We ran r²SCAN on N$_3$Ti$_4$Zn (space group P6$_3$/mmc) and found that its ⟨q$_{Bader}$⟩(Zn) is -0.93 e, its ⟨q$_{Bader}$⟩(Ti) is 1.63 e and its ⟨q$_{Bader}$⟩(N) is -1.86 e. When YRh2Ga2 (space group I4/mmm) is calculated with r²SCAN, the bulk elastic modulus is 130 GPa.